compound	symmetry	system	method	remark	result
beryllium bromide (BeBr₂)	Ibam	Se on the Br site, 5% Se	PBEsol+D3	-	total spin magnetic moment of the cell 1 μB; maximum local spin moment 0.348 μB
NaZr₂VF₁₁	C2/m	Cl on the F site (site 4 of 5), 1 in 22	GGA-PBEsol	-	total spin magnetic moment of the cell 6 μB; maximum local spin moment 2.297 μB
Y₇AuO₁₂	C2/c	far pair	r²SCAN	-	total spin magnetic moment of the cell 4 μB; maximum local spin moment 0.871 μB
orthorhombic magnesium germanium nitride	-	Bi on the Ge site, 1 in 8	DFT-LDA	-	total spin magnetic moment of the cell 0.925 μB; maximum local spin moment 0.172 μB
Ba₃SSe₂	C2/c	As on the S site, 1 in 6	r²SCAN+rVV10	-	total spin magnetic moment of the cell 1 μB; maximum local spin moment 0.663 μB
RbBrF₂	P6₃/mmc	Te on the Br site, 1 in 8	GGA-PBEsol	-	total spin magnetic moment of the cell 1.002 μB
Ba₂F₂BrI	P4mm	neutral interstitial F, 24-atom cell	GGA-PBEsol	doubtful	total spin magnetic moment of the cell 0.333 μB; maximum local spin moment 0.096 μB
BiSb3Se6	Cm	Si substituting for Sb (site 3 of 3), 1 in 9	r²SCAN+rVV10	-	total spin magnetic moment of the cell 1 μB; maximum local spin moment 0.216 μB
ε-indium monoselenide	-	Zn on the In site (site 2 of 2), 1 in 16	r²SCAN+D3(BJ)	doubtful: the moment doesn't fit the electron count, so bands are partly filled on this k-mesh	total spin magnetic moment of the cell 0.556 μB; maximum local spin moment 0.039 μB
B-niobium pentoxide	-	Y on the Nb site, 1 in 8	DFT-LDA	-	total spin magnetic moment of the cell 1.997 μB; maximum local spin moment 0.532 μB
double perovskite Ba₂MgUO₆	-	neutral interstitial H, 40-atom cell	GGA-PBEsol	-	total spin magnetic moment of the cell 1 μB; maximum local spin moment 0.339 μB
delafossite copper indium oxide	R3̄m	Ti on the Cu site, 1 in 7	r²SCAN	doubtful: the moment doesn't fit the electron count, so bands are partly filled on this k-mesh	total spin magnetic moment of the cell 2.333 μB; maximum local spin moment 1.124 μB
BiSb₅Se₃Te₆	P3m1	neutral Bi-on-Se antisite (next to 6 Sb), 45-atom cell	optB88-vdW	doubtful	total spin magnetic moment of the cell 0.497 μB; maximum local spin moment 0.096 μB
Na2CdTiO4	I-4	Pb substituting for Na (site 2 of 2), 10% Pb	r²SCAN	-	total spin magnetic moment of the cell 1 μB; maximum local spin moment 0.145 μB
LiNbO3-type magnesium titanate	R3c	Na on the Ti site, 1 in 8	LDA+U	-	total spin magnetic moment of the cell 3 μB; maximum local spin moment 0.494 μB
BaRhBiO₆	P312	neutral interstitial O, 27-atom cell	vdW-DF2	-	total spin magnetic moment of the cell 6 μB; maximum local spin moment 0.941 μB